First-principles data

[HSE06] alpha-aluminum(III) oxide (R-3c), tantalum substituting for aluminum, charge -3, spin 1/2, about C1 symmetry, nucleus: Ta with 6 O at 2.10 to 2.24 Å, part of the defect and with the most spin (remark: transition-metal guests' couplings missed their lab check; this charge is never the stable one; much of the isotropic part may be the PAW potential's error; the PAW potential made test molecules' isotropic parts too large; the orbital term is left out, and may be large; the isotropic part lacks core polarization; in a test radical the isotropic part was over 25% off the all-electron value): principal ¹⁸¹Ta HFCC (lowest in magnitude) = -130 MHz, ¹⁸¹Ta hyperfine matrix eigenvalue with the middle absolute value = -135 MHz, ¹⁸¹Ta hyperfine tensor principal value of largest magnitude = -289 MHz
[HSE06] baddeleyite-type hafnium(IV) oxide, complex formed by indium substituting for hafnium and tantalum substituting for hafnium, charge +1, spin 1/2, about C1 symmetry, nucleus: Ta with 7 O at 1.93 to 2.25 Å, part of the defect, 3.71 Å from the atom with the most spin (remark: transition-metal guests' couplings missed their lab check; the PAW potential made test molecules' isotropic parts too large; the isotropic part lacks core polarization; in a test radical the isotropic part was over 25% off the all-electron value): principal ¹⁸¹Ta HFCC (lowest in magnitude) = -1.69 MHz, ¹⁸¹Ta hyperfine matrix eigenvalue with the middle absolute value = -2.39 MHz, ¹⁸¹Ta hyperfine tensor principal value of largest magnitude = -2.69 MHz